First-principles data

We ran DFT-PBE on ordered Ag<sub>2</sub>Sb<sub>0.25</sub>As<sub>0.75</sub> (space group Amm2) and found that its energy of formation is 0.11 eV/atom.
We ran DFT-PBEsol on Mg2SSe (space group P3m1) and found that its energy of formation is -1.32 eV/atom.
When HfZrTa2S8 (space group P2/m) is calculated with PET-OMAD-S (machine-learned potential) (remark: doubtful: it includes the strain energy of another functional's geometry), the energy of formation is -1.32 eV/atom.
We ran MACE-MPA-0 (machine-learned potential) on cubic antiperovskite Sr<sub>3</sub>NP and found that its energy of formation is -0.80 eV/atom.
We ran DFT (LDA) on NiCo<sub>2</sub>Al<sub>2</sub> (space group P3m1) and found that its energy of formation is -0.28 eV/atom.
We ran PET-OMat-S (machine-learned potential) on a free-standing 2D crystal of CoPd<sub>5</sub>I<sub>2</sub> and found that its energy of formation is -0.07 eV/atom.
We ran DFT-PBEsol on ordered Mg<sub>0.25</sub>Zn<sub>0.75</sub>S (space group R3m) and found that its energy of formation is -0.95 eV/atom.
When BaCoFeAs<sub>2</sub> (space group I-4m2) is calculated with DFT-PBEsol, the energy of formation is -0.64 eV/atom.
We ran revPBE on SnZnO<sub>2</sub> (space group R-3m) (remark: doubtful: it includes the strain energy of another functional's geometry) and found that its energy of formation is -0.82 eV/atom.
We ran MACE-MPA-0 (machine-learned potential) on NbVC (space group P3m1) and found that its energy of formation is -0.47 eV/atom.
We ran DFT-r2SCAN on cubic SrSnO<sub>3</sub> and found that its energy of formation is -2.45 eV/atom.
When W2CO (space group Cc) is calculated with DFT-r2SCAN, the energy of formation is -0.32 eV/atom.
When CdSnP2 (I-42d) is measured, the formation enthalpy is -89.8 kJ/mol. When CdSnP<sub>2</sub> (space group R3m) is calculated with DFT-PBE, the energy of formation is -0.02 eV/atom.
When ordered Cd<sub>1.5</sub>Zn<sub>0.5</sub>SnO<sub>4</sub> (space group Pm) is calculated with DFT-PBEsol, the energy of formation is -1.43 eV/atom.
When Tb2Cr15Ir2 (space group R-3m) is calculated with DFT-PBE, the energy of formation is 0.16 eV/atom.
When Y3Sb3V2O14 (space group C2) is calculated with PBE+U, the energy of formation is -2.74 eV/atom.
When Ga<sub>3</sub>AsSb<sub>2</sub> (space group P3m1) is calculated with PET-OMAD-S (machine-learned potential), the energy of formation is -0.16 eV/atom.
In experiments on LiNbO3 (hexagonal, R3c), the formation enthalpy is -1365.2 kJ/mol (298 K). We ran DFT-PBE on LiNbO<sub>3</sub> (space group Cmcm) and found that its energy of formation is -2.51 eV/atom.
When Sr3NbV2O9 (space group P1) is calculated with PBE+U, the energy of formation is -3.05 eV/atom.
When SnSi<sub>2</sub>CGe<sub>2</sub> (space group I-4m2) is calculated with DFT-PBEsol, the energy of formation is 0.40 eV/atom.
In the lab, NiSi2 (Fm-3m) shows a formation enthalpy of -86.5 kJ/mol (298 K). When fluorite-type NiSi<sub>2</sub> is calculated with DFT-PBE, the energy of formation is -0.35 eV/atom.
When Re<sub>3</sub>P (space group I-42m) is calculated with DFT-PBEsol, the energy of formation is -0.09 eV/atom.
We ran MACE-MPA-0 (machine-learned potential) on MnPdCoNi5 (space group Pmm2) and found that its energy of formation is -0.01 eV/atom.
When HfTiSi2 (space group Cmmm) is calculated with DFT-PBEsol, the energy of formation is -0.55 eV/atom.